Calculated properties

We ran r²SCAN+SOC on LuIrAl [No. 189] (biaxially strained by -1.2% in the (0001) plane) and found that its near-Fermi-level density of states (DOS, window half-width ≈ 0.2 eV) is 0.627 states/eV per atom, its strain energy is 0.696 meV/atom and its mean in-plane stress (negative in compression) is -0.632 GPa.
We ran DD-r²SCANH on NaGeP [No. 160] and found that its theoretical energy band gap is 1.40 eV.
We ran SevenNet-l3i5 (machine-learned potential) on HfCrIr6 [No. 123] and found that its B0 is 296 GPa.
We ran r2SCAN on MnGe2SeTe2 [No. 71] (remark: not the ground state) and found that its mass density is 6.013 g/cm3, its average nearest-neighbour interatomic distance is 2.836 Å, its unit-cell parameter a is 4.104 Å, its lattice parameter b is 5.871 Å, its cell length c is 12.25 Å and its average nearest-neighbor distance at the 6-coordinate Mn site is 2.892 Å.
When SnGeTe3 [No. 162] (biaxially strained by -3% in the (0001) plane) is calculated with HSE06, the near-Fermi-level density of states (DOS, window half-width ≈ 0.2 eV) is 0.247 states/eV per atom.
When In4BP2Sb3 [No. 5] is calculated with PBEsol, the ΔHf is 0.29 eV atom⁻¹.
We ran PBEsol on CeNi2Al3 [No. 191] and found that its atomic volume is 15.8 Å³ per atom.
When MoCr4In [F-43m] is calculated with r2SCAN, the atomic volume is 13.4 Å³ per atom.
When AuTaNbSb3 [I212121] is calculated with r2SCAN, the atomic volume is 20.9 Å³ per atom.
We ran PBEsol on FeNi2B [No. 62] (biaxially strained by +1% in the (001) plane) and found that its theoretical energy band gap is 0.00 eV.
We ran HSE06 on CaVO2 [No. 12] and found that its theoretical energy band gap is 2.66 eV.
When Ta2MoGe2Si4 [No. 5] (under 6 GPa pressure) is calculated with PBEsol, the near-Fermi-level density of states (DOS, window half-width ≈ 0.2 eV) is 0.325 states/eV per atom.
When Mg2PbZn2Te5 [No. 119] (in the unit cell of Mg2CdZn2Te5) is calculated with HSE06, the theoretical energy band gap is 1.69 eV.
We ran r2SCAN on PdTa2Ge2 [No. 12] (in the unit cell of NiTa2Ge2) and found that its average nearest-neighbour interatomic distance is 2.449 Å and its average nearest-neighbor distance at the 4-coordinate Pd site is 2.365 Å.
When Pd7Cd [No. 225] is calculated with r²SCAN+D3(BJ) (remark: doubtful), the near-Fermi-level density of states (DOS, window half-width ≈ 0.2 eV) is 1.330 states/eV per atom.
When Fe2Ru9Pd [No. 123] is calculated with PBEsol, the ΔHf is 0.16 eV atom⁻¹.